Calculated properties

We ran binary-encounter-Bethe (BEB) theory on Hartree-Fock orbitals with an ωB97M-V threshold on gaseous SnH2(tBu) (name: (tert-butyl)dihydridotin) (remark: not checked against measurements) and found that its kiz (Maxwellian, Te = 2 eV) is 7.2e-16 m³/s, its kiz (Maxwellian, Te = 3 eV) is 4.5e-15 m³/s, its kiz (Maxwellian, Te = 5 eV) is 2.5e-14 m³/s and its kiz (Maxwellian, Te = 10 eV) is 1.2e-13 m³/s.

When gaseous NHiPr (name: isopropylaminyl radical) is calculated with binary-encounter-Bethe (BEB) theory on Hartree-Fock orbitals with an ωB97M-V threshold (remark: not checked against measurements; its ionization threshold is unsure), the kiz (Maxwellian, Te = 2 eV) is 1.2e-16 m³/s, the kiz (Maxwellian, Te = 3 eV) is 1.2e-15 m³/s, the kiz (Maxwellian, Te = 5 eV) is 9.8e-15 m³/s and the kiz (Maxwellian, Te = 10 eV) is 5.9e-14 m³/s.

When gaseous ZnCl(OEt) (name: chloro(ethoxo)zinc) is calculated with binary-encounter-Bethe (BEB) theory on Hartree-Fock orbitals with an ωB97M-V threshold (remark: not checked against measurements), the kiz (Maxwellian, Te = 2 eV) is 2e-16 m³/s, the kiz (Maxwellian, Te = 3 eV) is 1.8e-15 m³/s, the kiz (Maxwellian, Te = 5 eV) is 1.3e-14 m³/s and the kiz (Maxwellian, Te = 10 eV) is 7.6e-14 m³/s.

We ran binary-encounter-Bethe (BEB) theory on Hartree-Fock orbitals with an ωB97M-V threshold on gaseous MoBr2(CO)2 (name: dibromodicarbonylmolybdenum) (remark: not checked against measurements; Hartree-Fock's electronic state may differ from DFT's) and found that its kiz (Maxwellian, Te = 2 eV) is 4.8e-16 m³/s, its kiz (Maxwellian, Te = 3 eV) is 3.8e-15 m³/s, its kiz (Maxwellian, Te = 5 eV) is 2.4e-14 m³/s and its kiz (Maxwellian, Te = 10 eV) is 1.2e-13 m³/s.

When gaseous TaClBr2 (name: dibromochlorotantalum) is calculated with binary-encounter-Bethe (BEB) theory on Hartree-Fock orbitals with an ωB97M-V threshold (remark: not checked against measurements; Hartree-Fock's electronic state may differ from DFT's; a ground state's spin is unsure), the kiz (Maxwellian, Te = 2 eV) is 5.3e-16 m³/s, the kiz (Maxwellian, Te = 3 eV) is 3.9e-15 m³/s, the kiz (Maxwellian, Te = 5 eV) is 2.4e-14 m³/s and the kiz (Maxwellian, Te = 10 eV) is 1.2e-13 m³/s.

We ran binary-encounter-Bethe (BEB) theory on Hartree-Fock orbitals with an ωB97M-V threshold on gaseous AlH(NEt2) (name: (diethylamido)hydridoaluminium) (remark: not checked against measurements) and found that its kiz (Maxwellian, Te = 2 eV) is 9.3e-16 m³/s, its kiz (Maxwellian, Te = 3 eV) is 5.2e-15 m³/s, its kiz (Maxwellian, Te = 5 eV) is 2.7e-14 m³/s and its kiz (Maxwellian, Te = 10 eV) is 1.2e-13 m³/s.

We ran binary-encounter-Bethe (BEB) theory on Hartree-Fock orbitals with an ωB97M-V threshold on gaseous SiPh(OMe) (name: methoxo(phenyl)silicon) (remark: not checked against measurements) and found that its kiz (Maxwellian, Te = 2 eV) is 9.8e-16 m³/s, its kiz (Maxwellian, Te = 3 eV) is 6.1e-15 m³/s, its kiz (Maxwellian, Te = 5 eV) is 3.3e-14 m³/s and its kiz (Maxwellian, Te = 10 eV) is 1.5e-13 m³/s.

We ran binary-encounter-Bethe (BEB) theory on Hartree-Fock orbitals with an ωB97M-V threshold on gaseous CF3CF=CH2 (name: 2,3,3,3-tetrafluoropropene) (remark: not checked against measurements) and found that its kiz (Maxwellian, Te = 2 eV) is 5.6e-17 m³/s, its kiz (Maxwellian, Te = 3 eV) is 5.7e-16 m³/s, its kiz (Maxwellian, Te = 5 eV) is 4.9e-15 m³/s and its kiz (Maxwellian, Te = 10 eV) is 3.6e-14 m³/s.

When gaseous Zr(NCO)4 (name: tetrakis(isocyanato)zirconium) is calculated with binary-encounter-Bethe (BEB) theory on Hartree-Fock orbitals with an ωB97M-V threshold (remark: not checked against measurements; Hartree-Fock's electronic state may differ from DFT's), the kiz (Maxwellian, Te = 2 eV) is 1.9e-16 m³/s, the kiz (Maxwellian, Te = 3 eV) is 1.9e-15 m³/s, the kiz (Maxwellian, Te = 5 eV) is 1.6e-14 m³/s and the kiz (Maxwellian, Te = 10 eV) is 9.9e-14 m³/s.

We ran binary-encounter-Bethe (BEB) theory on Hartree-Fock orbitals with an ωB97M-V threshold on gaseous Mn(allyl)2 (name: bis(allyl)manganese) (remark: not checked against measurements; Hartree-Fock's electronic state may differ from DFT's; a ground state's spin is unsure) and found that its kiz (Maxwellian, Te = 2 eV) is 1.3e-15 m³/s, its kiz (Maxwellian, Te = 3 eV) is 6.6e-15 m³/s, its kiz (Maxwellian, Te = 5 eV) is 3.1e-14 m³/s and its kiz (Maxwellian, Te = 10 eV) is 1.3e-13 m³/s.

When gaseous SiMe3(nBu) (name: butyltrimethylsilane) is calculated with binary-encounter-Bethe (BEB) theory on Hartree-Fock orbitals with an ωB97M-V threshold (remark: not checked against measurements), the kiz (Maxwellian, Te = 2 eV) is 3.5e-16 m³/s, the kiz (Maxwellian, Te = 3 eV) is 3.4e-15 m³/s, the kiz (Maxwellian, Te = 5 eV) is 2.6e-14 m³/s and the kiz (Maxwellian, Te = 10 eV) is 1.5e-13 m³/s.

We ran binary-encounter-Bethe (BEB) theory on Hartree-Fock orbitals with an ωB97M-V threshold on gaseous As(OEt) (name: ethoxoarsenic) (remark: not checked against measurements) and found that its kiz (Maxwellian, Te = 2 eV) is 4.4e-16 m³/s, its kiz (Maxwellian, Te = 3 eV) is 2.8e-15 m³/s, its kiz (Maxwellian, Te = 5 eV) is 1.6e-14 m³/s and its kiz (Maxwellian, Te = 10 eV) is 7.5e-14 m³/s.

When gaseous ZnH(OH) (name: hydrido(hydroxo)zinc) is calculated with binary-encounter-Bethe (BEB) theory on Hartree-Fock orbitals with an ωB97M-V threshold (remark: not checked against measurements), the kiz (Maxwellian, Te = 2 eV) is 9.5e-17 m³/s, the kiz (Maxwellian, Te = 3 eV) is 8.7e-16 m³/s, the kiz (Maxwellian, Te = 5 eV) is 6e-15 m³/s and the kiz (Maxwellian, Te = 10 eV) is 3.2e-14 m³/s.

We ran binary-encounter-Bethe (BEB) theory on Hartree-Fock orbitals with an ωB97M-V threshold on gaseous CdH2 (name: cadmium dihydride) (remark: not checked against measurements) and found that its kiz (Maxwellian, Te = 2 eV) is 1.6e-16 m³/s, its kiz (Maxwellian, Te = 3 eV) is 1.3e-15 m³/s, its kiz (Maxwellian, Te = 5 eV) is 7.9e-15 m³/s and its kiz (Maxwellian, Te = 10 eV) is 3.8e-14 m³/s.

When gaseous GeF4(NH3) (name: amminetetrafluorogermanium) is calculated with binary-encounter-Bethe (BEB) theory on Hartree-Fock orbitals with an ωB97M-V threshold (remark: not checked against measurements), the kiz (Maxwellian, Te = 2 eV) is 1.7e-17 m³/s, the kiz (Maxwellian, Te = 3 eV) is 3e-16 m³/s, the kiz (Maxwellian, Te = 5 eV) is 3.8e-15 m³/s and the kiz (Maxwellian, Te = 10 eV) is 3.3e-14 m³/s.

We ran binary-encounter-Bethe (BEB) theory on Hartree-Fock orbitals with an ωB97M-V threshold on gaseous c-C3F6O (name: hexafluoropropylene oxide) (remark: not checked against measurements) and found that its kiz (Maxwellian, Te = 2 eV) is 1.8e-17 m³/s, its kiz (Maxwellian, Te = 3 eV) is 2.8e-16 m³/s, its kiz (Maxwellian, Te = 5 eV) is 3.5e-15 m³/s and its kiz (Maxwellian, Te = 10 eV) is 3.3e-14 m³/s.

When gaseous BaCl2 (name: barium dichloride) is calculated with binary-encounter-Bethe (BEB) theory on Hartree-Fock orbitals with an ωB97M-V threshold (remark: not checked against measurements; too low, as an outer core shell is left out), the kiz (Maxwellian, Te = 2 eV) is 6.1e-16 m³/s, the kiz (Maxwellian, Te = 3 eV) is 4.5e-15 m³/s, the kiz (Maxwellian, Te = 5 eV) is 2.5e-14 m³/s and the kiz (Maxwellian, Te = 10 eV) is 1.1e-13 m³/s.

When gaseous HfCl3(OMe) (name: trichloro(methoxo)hafnium) is calculated with binary-encounter-Bethe (BEB) theory on Hartree-Fock orbitals with an ωB97M-V threshold (remark: not checked against measurements; Hartree-Fock's electronic state may differ from DFT's), the kiz (Maxwellian, Te = 2 eV) is 1.9e-16 m³/s, the kiz (Maxwellian, Te = 3 eV) is 2.2e-15 m³/s, the kiz (Maxwellian, Te = 5 eV) is 1.8e-14 m³/s and the kiz (Maxwellian, Te = 10 eV) is 1e-13 m³/s.

When gaseous TiMeF3 (name: trifluoro(methyl)titanium) is calculated with binary-encounter-Bethe (BEB) theory on Hartree-Fock orbitals with an ωB97M-V threshold (remark: not checked against measurements; Hartree-Fock's electronic state may differ from DFT's), the kiz (Maxwellian, Te = 2 eV) is 5.1e-17 m³/s, the kiz (Maxwellian, Te = 3 eV) is 5.8e-16 m³/s, the kiz (Maxwellian, Te = 5 eV) is 5.3e-15 m³/s and the kiz (Maxwellian, Te = 10 eV) is 3.8e-14 m³/s.

When gaseous SnMe3(OPh) (name: trimethyl(phenoxo)tin) is calculated with binary-encounter-Bethe (BEB) theory on Hartree-Fock orbitals with an ωB97M-V threshold (remark: not checked against measurements), the kiz (Maxwellian, Te = 2 eV) is 9.9e-16 m³/s, the kiz (Maxwellian, Te = 3 eV) is 6.4e-15 m³/s, the kiz (Maxwellian, Te = 5 eV) is 3.7e-14 m³/s and the kiz (Maxwellian, Te = 10 eV) is 1.8e-13 m³/s.

When gaseous SiF(NHMe) (name: fluoro(methylamido)silicon) is calculated with binary-encounter-Bethe (BEB) theory on Hartree-Fock orbitals with an ωB97M-V threshold (remark: not checked against measurements), the kiz (Maxwellian, Te = 2 eV) is 2.6e-16 m³/s, the kiz (Maxwellian, Te = 3 eV) is 1.9e-15 m³/s, the kiz (Maxwellian, Te = 5 eV) is 1.2e-14 m³/s and the kiz (Maxwellian, Te = 10 eV) is 5.9e-14 m³/s.

When gaseous WSF4 (name: tetrafluorosulfidotungsten) is calculated with binary-encounter-Bethe (BEB) theory on Hartree-Fock orbitals with an ωB97M-V threshold (remark: not checked against measurements; Hartree-Fock's electronic state may differ from DFT's), the kiz (Maxwellian, Te = 2 eV) is 9.1e-17 m³/s, the kiz (Maxwellian, Te = 3 eV) is 9.4e-16 m³/s, the kiz (Maxwellian, Te = 5 eV) is 7.7e-15 m³/s and the kiz (Maxwellian, Te = 10 eV) is 5e-14 m³/s.

When gaseous 1-C6H12 (name: 1-hexene) is calculated with binary-encounter-Bethe (BEB) theory on Hartree-Fock orbitals with an ωB97M-V threshold (remark: not checked against measurements), the kiz (Maxwellian, Te = 2 eV) is 2.8e-16 m³/s, the kiz (Maxwellian, Te = 3 eV) is 2.5e-15 m³/s, the kiz (Maxwellian, Te = 5 eV) is 1.8e-14 m³/s and the kiz (Maxwellian, Te = 10 eV) is 9.9e-14 m³/s.

When gaseous BaBr (name: barium monobromide) is calculated with binary-encounter-Bethe (BEB) theory on Hartree-Fock orbitals with an ωB97M-V threshold (remark: not checked against measurements; too low, as an outer core shell is left out), the kiz (Maxwellian, Te = 2 eV) is 6.9e-15 m³/s, the kiz (Maxwellian, Te = 3 eV) is 2.1e-14 m³/s, the kiz (Maxwellian, Te = 5 eV) is 6e-14 m³/s and the kiz (Maxwellian, Te = 10 eV) is 1.5e-13 m³/s.